Calculated properties

[r2SCAN+rVV10] Au monomer on Ti(0001) (remark: this method missed its lab check on barriers): ΔE_hop, easy direction = 0.097 eV
[r2SCAN-D4//ωB97X-D3(BJ)] ionizing electron–Al(OAc)₃ collision in the gas phase that yields the Al(OAc)₂ cation, a neutral OAc fragment and 2 free electrons (remark: not checked against measurements): thermochemical reaction threshold ΔE(0 K) = 11.13 eV
[r2SCAN meta-GGA] alpha-aluminum fluoride, O on the F site (remark: the spin is unsure): number of unpaired electrons in the +1 charge state = 2, number of unpaired electrons in the 0 charge state = 1, number of unpaired electrons in the -1 charge state = 0.0, on-site magnetic moment of O in the +1 charge state, integrated over the PAW sphere = 1.43 μ_B, on-site magnetic moment of O in the 0 charge state, integrated over the PAW sphere = 0.74 μ_B
[PBEsol on HSE06 geometries] diamond cubic Si (Fd-3m), Cr on Si's site, charge -1, spin 3/2, about C3v symmetry, nucleus: Cr with 4 Si at 2.43 Å, part of the defect and with the most spin: Voronoi spin population of the atom = 2.810 electrons
[harmonic transition-state theory on RPBE//rev-vdW-DF2] surface reaction MoCl(ads) → Mo(ads) + Cl(ads) on Mo(321): log10(kf/s⁻¹) at 200 °C = 10.3, log10(kf/s⁻¹) at 300 °C = 10.8, log10(kf/s⁻¹) at 400 °C = 11.1, common logarithm of the rate constant of the back reaction in s⁻¹ per site, at 300 °C and unit coverages = 9.4
[transition-state theory with Eckart tunneling on ωB97M-V//ωB97X-D3(BJ)] the gas-phase silylation AlH(CH3)2 + SiHCl3 → AlH(SiCl3)(CH3) + CH4 (remark: not checked against measurements): base-10 logarithm of the limiting high-pressure rate constant k∞ in cm³ molecule⁻¹ s⁻¹ at 100 °C = -31.8, base-10 logarithm of the limiting high-pressure rate constant k∞ in cm³ molecule⁻¹ s⁻¹ at 200 °C = -28.3, base-10 logarithm of the limiting high-pressure rate constant k∞ in cm³ molecule⁻¹ s⁻¹ at 300 °C = -25.9, base-10 logarithm of the limiting high-pressure rate constant k∞ in cm³ molecule⁻¹ s⁻¹ at 400 °C = -24.1
[HSE06 on r2SCAN+rVV10 geometries] 180° domain wall on (010) in polar orthorhombic (Pca21) ZrO₂, reversed tetragonal pattern, in-register polar layers, locally Pbca, under +1% biaxial strain across the polar axis (remark: not checked against measurements): domain wall formation energy per unit area = 25.3 mJ/m², Em of the whole wall for one step, with O retained in its cation tetrahedron = 494.7 mJ/m²
[optB88-vdW//rev-vdW-DF2] surface-bound Si₂H₆ on silicon-terminated TaSi₂(101̄2) (remark: the same calculation in rev-vdW-DF2 missed its lab check; an adsorbate has partly split): chemisorption or physisorption energy (negative if bound) = -1.17 eV, formation energy referenced to gas-phase SiH₄ and H₂ = -1.04 eV